Relaxed structures from a DFT study of H2O adsorbed on Rh(111) precovered with 3.0 CH2CHCH2 per nm²

They can include metastable forms and reference structures, such as a clean host or a free molecule. Learned potentials proposed many of the starting structures, and made any amorphous part.

A slab (C9H17ORh64), relaxed in rev-vdW-DF2 with the first 32 atoms held:
91
Lattice="10.7803 0 0 -5.3901 9.336 0 0 0 22.5" pbc="T T F"
Rh 0 1.556 6
Rh 2.695 1.556 6
Rh 5.39 1.556 6
Rh 8.085 1.556 6
Rh -1.347 3.89 6
Rh 1.347 3.89 6
Rh 4.043 3.89 6
Rh 6.738 3.89 6
Rh -2.695 6.224 6
Rh 0 6.224 6
Rh 2.695 6.224 6
Rh 5.39 6.224 6
Rh -4.043 8.558 6
Rh -1.348 8.558 6
Rh 1.348 8.558 6
Rh 4.043 8.558 6
Rh 1.347 0.778 8.2
Rh 4.043 0.778 8.2
Rh 6.738 0.778 8.2
Rh 9.433 0.778 8.2
Rh 0 3.112 8.2
Rh 2.695 3.112 8.2
Rh 5.39 3.112 8.2
Rh 8.085 3.112 8.2
Rh -1.347 5.446 8.2
Rh 1.347 5.446 8.2
Rh 4.043 5.446 8.2
Rh 6.738 5.446 8.2
Rh -2.695 7.78 8.2
Rh 0 7.78 8.2
Rh 2.695 7.78 8.2
Rh 5.39 7.78 8.2
Rh 1.346 2.337 10.347
Rh 8.077 0.009 10.39
Rh 4.043 2.348 10.377
Rh 6.738 2.326 10.36
Rh 9.425 2.34 10.379
Rh -2.693 4.675 10.372
Rh -0.018 4.666 10.377
Rh 2.694 4.675 10.383
Rh 5.388 4.658 10.371
Rh -1.346 7.018 10.363
Rh 1.349 7 10.39
Rh 4.025 7.001 10.361
Rh 6.726 7.009 10.372
Rh -2.7 9.333 10.384
Rh -0.012 9.331 10.395
Rh 5.391 9.33 10.375
Rh 0.012 1.56 12.504
Rh 2.681 1.581 12.5
Rh 5.379 1.562 12.506
Rh 1.323 3.888 12.502
Rh 6.724 3.901 12.502
Rh -2.704 6.224 12.495
Rh -0.017 6.229 12.509
Rh 5.39 6.23 12.493
Rh 4.033 8.553 12.503
Rh 8.094 1.565 12.615
Rh 1.349 8.57 12.568
Rh -1.348 3.905 12.722
Rh 4.043 3.879 12.728
Rh 2.688 6.212 12.651
Rh -4.071 8.566 12.728
Rh -1.373 8.563 12.669
C 8.288 1.933 14.686
C 8.529 3.371 14.71
C 4.051 4.862 14.72
C 2.961 5.839 14.716
C -3.302 8.084 14.724
C -1.898 8.513 14.727
C 3.876 3.454 14.819
C -0.97 3.978 14.825
C -4.415 8.967 14.804
H 7.65 4.011 14.877
H 5.058 5.261 14.903
H -3.483 7.019 14.925
O 1.305 8.531 14.887
H 0.344 8.715 14.935
H 9.124 1.317 15.047
H 1.374 7.556 14.954
H 3.639 0.191 15.135
H 1.153 0.684 15.05
H 7.33 1.619 15.116
H 2.883 3.063 15.072
H -0.114 3.349 15.095
H 2.016 5.439 15.12
H 5.401 8.577 15.144
H 4.711 2.839 15.167
H -0.905 5.012 15.177
H 3.251 6.795 15.179
H -1.26 7.764 15.225

A slab (C9H17ORh64), relaxed in rev-vdW-DF2 with the first 32 atoms held:
91
Lattice="10.7803 0 0 -5.3901 9.336 0 0 0 22.5" pbc="T T F"
Rh 0 1.556 6
Rh 2.695 1.556 6
Rh 5.39 1.556 6
Rh 8.085 1.556 6
Rh -1.347 3.89 6
Rh 1.347 3.89 6
Rh 4.043 3.89 6
Rh 6.738 3.89 6
Rh -2.695 6.224 6
Rh 0 6.224 6
Rh 2.695 6.224 6
Rh 5.39 6.224 6
Rh -4.043 8.558 6
Rh -1.348 8.558 6
Rh 1.348 8.558 6
Rh 4.043 8.558 6
Rh 1.347 0.778 8.2
Rh 4.043 0.778 8.2
Rh 6.738 0.778 8.2
Rh 9.433 0.778 8.2
Rh 0 3.112 8.2
Rh 2.695 3.112 8.2
Rh 5.39 3.112 8.2
Rh 8.085 3.112 8.2
Rh -1.347 5.446 8.2
Rh 1.347 5.446 8.2
Rh 4.043 5.446 8.2
Rh 6.738 5.446 8.2
Rh -2.695 7.78 8.2
Rh 0 7.78 8.2
Rh 2.695 7.78 8.2
Rh 5.39 7.78 8.2
Rh 1.347 2.338 10.346
Rh 5.373 0.002 10.379
Rh 8.079 0.013 10.362
Rh -1.35 2.348 10.37
Rh 4.038 2.349 10.367
Rh 6.729 2.349 10.364
Rh -0.022 4.67 10.382
Rh 2.697 4.679 10.387
Rh 5.391 4.666 10.388
Rh 8.075 4.673 10.393
Rh -1.351 7.012 10.364
Rh 1.351 6.989 10.381
Rh 4.034 6.993 10.368
Rh 6.725 7.004 10.374
Rh -5.382 9.329 10.382
Rh -2.699 9.331 10.383
Rh 8.082 1.538 12.507
Rh -0.003 1.568 12.51
Rh 2.68 1.587 12.499
Rh 5.377 1.567 12.515
Rh 1.316 3.884 12.5
Rh -2.717 6.239 12.497
Rh -0.019 6.245 12.511
Rh 5.382 6.25 12.506
Rh 1.332 8.576 12.516
Rh 4.017 8.577 12.506
Rh 4.011 3.881 12.64
Rh 6.733 3.892 12.64
Rh -1.35 8.584 12.648
Rh -1.349 3.901 12.718
Rh 2.676 6.252 12.714
Rh -4.064 8.579 12.734
C 8.531 3.39 14.726
C 7.145 3.842 14.71
C 3.636 4.194 14.696
C 3.531 5.647 14.72
C -3.153 8.11 14.735
C -1.781 8.609 14.712
H 6.791 0.482 14.765
C -1.114 4.241 14.819
C 2.31 6.37 14.822
C -4.312 8.931 14.829
H 8.683 2.319 14.917
H 4.464 6.201 14.901
H -3.279 7.037 14.928
H 2.71 3.67 14.98
H 3.717 0.313 15.057
H 1.206 0.656 15.07
H 6.455 3.107 15.14
H 6.982 4.858 15.098
H -1.266 5.297 15.071
H 1.403 5.814 15.081
H -0.172 3.818 15.179
H 4.515 3.781 15.201
H 2.329 7.406 15.174
H -1.042 7.932 15.164
H 5.533 8.496 15.193
O 6.878 0.462 15.749
H 5.978 0.261 16.057

A slab (C9H17ORh64), relaxed in rev-vdW-DF2 with the first 32 atoms held:
91
Lattice="10.7803 0 0 -5.3901 9.336 0 0 0 22.5" pbc="T T F"
Rh 0 1.556 6
Rh 2.695 1.556 6
Rh 5.39 1.556 6
Rh 8.085 1.556 6
Rh -1.347 3.89 6
Rh 1.347 3.89 6
Rh 4.043 3.89 6
Rh 6.738 3.89 6
Rh -2.695 6.224 6
Rh 0 6.224 6
Rh 2.695 6.224 6
Rh 5.39 6.224 6
Rh -4.043 8.558 6
Rh -1.348 8.558 6
Rh 1.348 8.558 6
Rh 4.043 8.558 6
Rh 1.347 0.778 8.2
Rh 4.043 0.778 8.2
Rh 6.738 0.778 8.2
Rh 9.433 0.778 8.2
Rh 0 3.112 8.2
Rh 2.695 3.112 8.2
Rh 5.39 3.112 8.2
Rh 8.085 3.112 8.2
Rh -1.347 5.446 8.2
Rh 1.347 5.446 8.2
Rh 4.043 5.446 8.2
Rh 6.738 5.446 8.2
Rh -2.695 7.78 8.2
Rh 0 7.78 8.2
Rh 2.695 7.78 8.2
Rh 5.39 7.78 8.2
Rh 2.687 0.006 10.344
Rh 5.393 -0.001 10.369
Rh 8.096 -0.001 10.365
Rh 10.764 0.005 10.387
Rh -1.344 2.344 10.395
Rh 1.325 2.334 10.373
Rh 4.034 2.349 10.386
Rh 6.742 2.333 10.367
Rh -2.697 4.676 10.384
Rh -0.009 4.666 10.359
Rh 2.688 4.673 10.383
Rh 5.375 4.673 10.358
Rh -1.356 6.992 10.366
Rh 1.356 6.986 10.385
Rh 4.032 7.009 10.399
Rh 6.731 6.992 10.381
Rh 2.693 1.55 12.506
Rh 8.057 1.575 12.505
Rh 1.313 3.881 12.497
Rh 6.705 3.886 12.499
Rh -0.011 6.25 12.502
Rh 5.387 6.233 12.502
Rh -4.02 8.56 12.5
Rh -1.357 8.579 12.504
Rh 1.339 8.568 12.518
Rh 5.386 1.563 12.563
Rh -1.376 3.918 12.634
Rh 4.02 3.89 12.617
Rh 4.04 8.575 12.624
Rh 0.012 1.556 12.726
Rh 2.663 6.218 12.737
Rh -2.718 6.252 12.725
C 10.018 1.015 14.736
C 3.828 4.167 14.696
C -1.643 4.319 14.695
C 3.495 5.585 14.741
C -1.88 5.759 14.719
C 4.323 8.924 14.69
C 0.558 1.539 14.801
C 2.166 6.09 14.813
C -3.17 6.353 14.812
H 6.042 0.594 14.85
H 4.524 0.86 14.917
H -1.01 6.404 14.91
H 1.383 0.847 15.005
O 5.39 1.322 14.958
H 9.184 1.686 14.97
H 3.029 3.495 15.041
H 8.277 3.724 15.038
H 1.358 5.375 15.009
H 4.314 6.275 14.971
H 5.154 8.282 15.021
H 4.804 3.9 15.119
H 6.761 5.71 15.073
H 0.718 2.55 15.184
H -0.707 4.013 15.18
H 1.99 7.086 15.226
H -3.252 7.386 15.162
H 3.373 8.656 15.17

A slab (C9H17ORh64), relaxed in rev-vdW-DF2 with the first 32 atoms held:
91
Lattice="10.7803 0 0 -5.3901 9.336 0 0 0 22.5" pbc="T T F"
Rh 0 1.556 6
Rh 2.695 1.556 6
Rh 5.39 1.556 6
Rh 8.085 1.556 6
Rh -1.347 3.89 6
Rh 1.347 3.89 6
Rh 4.043 3.89 6
Rh 6.738 3.89 6
Rh -2.695 6.224 6
Rh 0 6.224 6
Rh 2.695 6.224 6
Rh 5.39 6.224 6
Rh -4.043 8.558 6
Rh -1.348 8.558 6
Rh 1.348 8.558 6
Rh 4.043 8.558 6
Rh 1.347 0.778 8.2
Rh 4.043 0.778 8.2
Rh 6.738 0.778 8.2
Rh 9.433 0.778 8.2
Rh 0 3.112 8.2
Rh 2.695 3.112 8.2
Rh 5.39 3.112 8.2
Rh 8.085 3.112 8.2
Rh -1.347 5.446 8.2
Rh 1.347 5.446 8.2
Rh 4.043 5.446 8.2
Rh 6.738 5.446 8.2
Rh -2.695 7.78 8.2
Rh 0 7.78 8.2
Rh 2.695 7.78 8.2
Rh 5.39 7.78 8.2
Rh 5.384 0.008 10.345
Rh 0.007 0.009 10.365
Rh 2.682 0.009 10.383
Rh 8.083 0.015 10.369
Rh -1.345 2.33 10.365
Rh 1.345 2.346 10.4
Rh 4.02 2.33 10.384
Rh 6.733 2.343 10.387
Rh -0.006 4.67 10.393
Rh 2.684 4.662 10.368
Rh 5.394 4.654 10.392
Rh 8.073 4.666 10.365
Rh -4.04 7.016 10.367
Rh -1.345 6.994 10.374
Rh 1.334 6.999 10.366
Rh 4.033 6.998 10.367
Rh 5.368 1.548 12.504
Rh -0.035 1.572 12.51
Rh -1.37 3.9 12.497
Rh 4.018 3.902 12.521
Rh -2.725 6.234 12.501
Rh 2.706 6.249 12.512
Rh 5.376 6.245 12.516
Rh -1.333 8.555 12.498
Rh 1.34 8.576 12.5
Rh 4.03 8.565 12.522
Rh 8.065 1.54 12.637
Rh 1.319 3.918 12.644
Rh -4.049 8.551 12.623
Rh 2.696 1.55 12.723
Rh 6.712 3.905 12.724
Rh -0.018 6.256 12.714
C 1.864 0.934 14.736
C 7.839 1.843 14.708
C 7.645 3.286 14.722
C 1.034 4.321 14.705
C 0.824 5.763 14.72
C -3.822 8.843 14.698
C 3.176 1.478 14.813
C 6.39 3.942 14.838
C -0.44 6.41 14.807
H 4.171 6.351 14.787
H 1.022 1.604 14.949
H -2.233 3.892 14.884
H 1.718 6.37 14.913
H 4.008 0.793 15.019
H -3.004 8.191 15.036
H 6.977 1.256 15.055
H 8.785 1.5 15.149
H 5.515 3.341 15.107
H 0.172 3.73 15.05
H -1.326 5.827 15.081
H -0.468 7.451 15.14
H -4.786 8.56 15.138
H 3.314 2.485 15.212
H 1.973 4.017 15.187
H 6.353 4.971 15.205
O 4.104 6.34 15.773
H 3.985 7.278 16.003
